Simulation summary

compound & system & functional & remark & result \\
\hline
a-GaZnO (Ga:Zn = 5:1) & O atom (bonded to 3 Ga; 3.57 Å from the defect) at interstitial H (charge +1; as a hydroxyl; nearest metals Ga at 2.3 Å, Zn at 2.3 Å, Ga at 2.7 Å, Ga at 3.0 Å and Ga at 3.6 Å) & HSE06 on r2SCAN geometries & such values missed their lab check; a learned potential made the glass & electric quadrupole coupling constant C_Q of the O-17 nucleus 5.90 MHz \\
a-GaZnO (Ga:Zn = 2:1) & O atom (bonded to 2 Ga and 1 Zn at 1.81 to 2.06 Å), quenched structure 8, no defects & LAK on r2SCAN geometries & such values missed their lab check; a learned potential made the glass & electric quadrupole coupling constant C_Q of the O-17 nucleus 4.47 MHz \\
amorphous indium gallium zinc oxide with an atomic ratio of In:Ga:Zn = 1:4:1 & Ga atom (bonded to 4 O; 2.76 Å from the defect) at an O vacancy holding one H (charge -1; as H on metal; the missing O was bonded to 1 In, 1 Ga and 1 Zn; nearest metals Zn at 2.2 Å, Ga at 2.2 Å, In at 2.5 Å, Ga at 2.8 Å and Zn at 3.1 Å) & LAK on r2SCAN geometries & such values missed their lab check; a learned potential made the glass; it may ionize in a larger cell; metals trap two of the electrons, and in HSE06 such forms are almost never as stable as charge +1 & quadrupole interaction constant C_Q of the ⁷¹Ga nucleus 16.9 MHz \\
Nb_4 on α-cristobalite SiO$_{2}$(101) with 4.9 F/nm² & prior to any reaction with the substrate & PBEsol & the same calculation in r2SCAN+rVV10 missed its lab check; rests on an intact structure that is metastable against reacting with the surface & flat-lying to heaped or upright conversion energy -0.36 eV \\
normal Si-Si bond near the SiO$_{2}$/Si$_{0.5}$Ge$_{0.5}$(001) interface (relaxed Si$_{0.5}$Ge$_{0.5}$) & 0.7 Å into the Si0.5Ge0.5 from interface 2, total charge 0, reaction: Si-Si + H2O → Si-OH + H-Si & r2SCAN + harmonic transition-state theory & one path at one site in one model; only H's modes are counted; no tunnelling; not checked against measurements & H/D KIE for the forward step at 125 °C 5.7; H/D KIE for the forward step at 400 °C 2.9; deuterium kinetic isotope effect (k$_{H}$/k$_{D}$) for the backward reaction at 125 °C 2.3; deuterium kinetic isotope effect (k$_{H}$/k$_{D}$) for the backward reaction at 400 °C 1.8 \\
α-Al$_{2}$O$_{3}$ & fluorine at the oxygen position neighboring carbon at the aluminum position, charge +3, C1 symmetry, local vibrational mode: the 2nd highest of 3 & r2SCAN & its lab check passed, but had no case like this & harmonic vibrational wavenumber 1389 cm^-1; ω$_{harm}$ (¹²C → ¹³C at the defect's C) 1349 cm^-1; harmonic vibrational frequency with ¹⁸O substituted for ¹⁶O at an O site 1.30 Å from the defect C atom 1379 cm^-1 \\
amorphous Si2N2O with 1.7 NH2, 3.4 OH and 3.4 NH per nm² & etch step (*N)(*O)2Si(NH2) + HCl(g) → (*N)(*O)2SiCl + NH3(g) (HCl replacing NH2), at the Si that starts bonded to O at 1.63, O at 1.64, N at 1.71 and N at 1.72 Å, whose 1.71 Å bond breaks, 1.18 nm² cell & r2SCAN+rVV10 & its edge-sharing tetrahedra may be unusually reactive; one patch of a glass that a learned potential made; one site of one small amorphous model; the surface is metastable, as it has a lower form & zero-point energy correction to the reaction energy from separated reactants to separated products 0.07 eV \\
otherwise H-covered Si(001)-2×1 & band of the rock of SiH3 bonded to Si (2 modes per cell) at the reacting site after the step SiH3CH3(g) → SiH3* + CH3* (at the two atoms of one dimer (bare Si and bare Si)), 2.4 nm² cell & rev-vdW-DF2 & not checked against measurements; the product may have lower forms & IR intensity per cell with the field normal to the surface 0.6 km/mol \\
SiH(NMe2)3 adsorbed on bare TiN(111), ending in Ti & associative (non-dissociative) adsorption at 1.08 nm⁻² & r2SCAN+rVV10 & the slab's magnetism is unchecked; the slab's magnetism is probably much exaggerated; at best metastable, as a reacted form is lower in r2SCAN+rVV10 & shortest bond length between an N atom of the adsorbate and an Ti atom of the surface 2.24 Å; largest change in Si-N bond length on adsorption 0.172 Å; largest change in Si-H bond length on adsorption 0.050 Å; largest change in C-N bond length on adsorption 0.032 Å \\
GaN(0001) with three OH and one H$_{2}$O per four top-layer Ga atoms, one on each & etch step *Ga + *OH + HBr(g) → *Ga-Br + H2O(g) (HBr turning OH into H2O), A = 1.05 nm² per surface cell & r2SCAN+rVV10 & other bonds change too; the polar slab has an unscreened field; the saddle covers only a later part of the step; the saddle may be that of another motion; the surface is metastable, as it has a lower form & r(Ga-Br) at the TS, bond formed 3.82 Å; r(O-H) at the TS, bond formed 1.00 Å; Br-H separation at the saddle point (bond broken in the reaction) 2.11 Å; O-Ga separation at the saddle point (bond broken in the reaction) 1.90 Å; ν$_{imag}$ of the transition state (lower bound) 43 cm^-1 \\
AbC BaC structure of the antiparallel (AP) bilayer with MgBr$_{2}$ above SnSe$_{2}$ & stacking listed bottom to top, anions in uppercase, layers strained to a common in-plane lattice constant & optB86b-vdW & not checked against measurements; sensitive to the choice of valence shells & relative energy ΔE (reference: AbC AcB stacking) 1.34 meV per unit cell; vertical distance between the nearest atomic planes of adjacent layers 3.222 Å \\
Pt(CH3)3Cp adsorbed on Si-terminated PtSi(011) (axes b < a < c) precovered with 3.8 N(CH3)2 per nm² & lateral cell area: 1.58 nm² & r2SCAN+rVV10//rev-vdW-DF2 & the same calculation in rev-vdW-DF2 missed its lab check on clean surfaces; it binds differently on the clean surface & adsorption energy penalty vs. the clean surface (positive = weaker binding) 0.46 eV \\